Simulation summary

compound, space group, system, functional, remark, result, observed
Hf2AlC MAX phase, -, -, r2SCAN+rVV10, -, average volume per atom 16.4 A^3/atom, -
Cr4SnS8, F-43m, -, r2SCAN+U, -, shear modulus G 31 GPa; elastic modulus 80 GPa, -
Cu2ZnSiTe3S, Cm, -, r2SCAN+rVV10, -, "phononic thermal conductivity κph parallel to the crystallographic a axis at 300 K from the BTE at the r2SCAN level 6.56 W/m-K; b-axis lattice thermal conductivity at 300 K from the Boltzmann transport equation with r2SCAN 6.80 W/m-K; lattice thermal conductivity along [001] at 300 K obtained by solving the BTE with r2SCAN force constants 6.25 W/m-K; phonon mean free path at 50% cumulative lattice thermal conductivity at 300 K (BTE, r2SCAN) 119.8 nm; direction-averaged phonon thermal conductivity of the isotopically pure crystal at 300 K from the Boltzmann transport equation with r2SCAN 6.54 W/m-K; four-phonon scattering rate of heat-carrying phonons normalized to their total rate at 300 K (Boltzmann equation, r2SCAN functional) 12.8 %", -
Tm10In3Sb3, P-62m, (10-10) surface, r2SCAN+rVV10, -, work function Φ 4.21 eV, -
SrSi4O9, P321, (10-11) surface, DFT (r2SCAN), may be polar, E_surf 1.40 J m-2, -
Zr3PbN, Cmcm, -, "the Boltzmann equation for a metal (r2SCAN, scaled by Ziman's formula, with PBEsol's spin-orbit correction)", -, "r2SCAN Ziman electron-phonon resistivity at 77 K, SOC-corrected where applicable 7.56 μΩ cm", -
BaInAs, Pnma, (210) surface, r2SCAN+rVV10, -, E_surf 0.64 J m-2, -
Ba3GeO4, Pmn21, -, "r2SCAN with the gap of HSE06, with independent particles", -, film k at 633 nm 0.00; 633 nm refractive index (RI) of the film 2.06, -
LaMoGe3, P63/mmc, -, isotropic Eliashberg theory in PBEsol, -, isotropic Eliashberg Tc 0.3 K, -
HoOF, R-3m, -, DFT (r2SCAN), -, maximum phonon frequency ω_max at the Gamma point (no NAC) 493 cm-1; position of the strongest Raman peak between 120 and 400 cm⁻¹ 186 cm-1; Raman scattering efficiency of the strongest peak in the 120–400 cm⁻¹ range 23.5 10⁻⁹ per cm and steradian; fraction of the full spectrum's integrated Raman intensity due to the strongest line from 120 to 400 cm⁻¹ 13 %; combined scattering efficiency of all Raman peaks from 120 to 400 cm⁻¹ (longitudinal optical phonons omitted) 37.5 10⁻⁹ per cm and steradian, -
chalcopyrite CuAlS2, I-42d, -, r2SCAN's bands fitted to HSE06's (with spin-orbit coupling), -, E_CBM − E_VBM of the bands used (HSE06+SOC) 3.15 eV, -
Ba2SrSb2, P21/c, -, hybrid DFT (HSE06), -, calculated bandgap energy 1.79 eV, -
Ca3InSbO7, I4mm, -, hybrid DFT (HSE06), -, calculated direct gap Eg^dir 3.98 eV; ρ_calc 4.71 g/cm^3; energy relative to competing phases 198 meV per atom, -
Cs2Te, Pnma, -, HSEsol, -, calculated bandgap energy 2.56 eV, band gap 3.2 eV (p-type)
AgGaTe2, I-42d, temperature: 300, Boltzmann equation in the hybrid HSE06, -, "HSE06-BTE ⟨κl⟩ at 300 K 2.08 W/m-K; HSE06 Boltzmann-transport lattice thermal conductivity κl along the poorest-conducting direction at 300 K 2.07 W/m-K; κph anisotropy ratio (max/min, 300 K, HSE06-BTE) 1.01; phonon ⟨Γ/ω⟩ at 300 K (HSE06, BTE) 2.58 %", "thermal conductivity 1 W/(m K) (chalcopyrite, 300 K)"
NiV2O6, P-1, -, "HSE06, on the structure from r2SCAN+U, of the electrons alone, at long wavelengths", -, refractive index n (HSE06) 2.242; HSE06-calculated refractive-index anisotropy Δn 0.175, -
KLaSe2, R-3m, -, DFT (r2SCAN), -, r2SCAN electronic dielectric constant 4.80, -
Fe2CoSn3, Cmmm, (010) surface, DFT (r2SCAN), -, work function Φ 4.33 eV, -
In4GeS4, Pa-3, -, hybrid DFT (HSE06), -, calculated direct gap Eg^dir 2.02 eV, -
SbI3Br2Cl6, P-1, -, optB86b-vdW, -, ρ_calc 3.71 g/cm^3; energy relative to competing phases 16 meV per atom, -
RuTaO4, Cmmm, -, DFT (r2SCAN), -, formation energy per atom -2.14 eV/atom, -
Mn3FeS6, R-3, -, DFT (r2SCAN), -, magnetic moment 0.70 μ_B/atom, -
Na2HgF6, Pnnm, (101) surface, DFT (r2SCAN), -, E_surf 0.32 J m-2, -
ordered TiSb0.5P0.5, P63/mmc, -, DFT (r2SCAN), -, shear modulus G 77 GPa; elastic modulus 190 GPa, -